Simulation summary

Calculations on BGaP2 (space group R3m) with PET-OMat-S (machine-learned potential) (remark: without LO-TO splitting) yield an ω_max(Γ) of 709 cm-1.